DFT results

DFT-PBEsol gives RbRhSe2 (space group #160) a ΘD (elastic) of 255.0 K.
DFT-PBEsol gives CsIrTe2 (space group #194) a ΘD (elastic) of 194.3 K.
DFT-PBEsol gives AsNNbTa (space group #25) a ΘD (elastic) of 476.1 K.
DFT-PBEsol predicts that Cs2HgSnTe4 (space group #121) has a ΘD (elastic) of 109.3 K.
DFT-PBEsol gives Cu3Se2TaTe2 (space group #35) a ΘD (elastic) of 216.3 K.
DFT-PBEsol predicts that MoNi5 (space group #65) has a ΘD (elastic) of 495.2 K.
DFT-PBEsol gives SrAl2C2 (space group P-3m1) a ΘD (elastic) of 701.3 K.
DFT-PBEsol predicts that AuNb (space group #123) has a ΘD (elastic) of 294.4 K.
DFT-PBEsol gives Ag2O7P2 (space group #12) a ΘD (elastic) of 363.9 K.
DFT-PBEsol gives CsHSe (space group #160) a ΘD (elastic) of 98.72 K.
DFT-PBEsol gives Mg3N2Sb2Sr3 (space group #69) a ΘD (elastic) of 376.8 K.
DFT-PBEsol predicts that CaLa2Ru (space group #166) has a ΘD (elastic) of 154.9 K.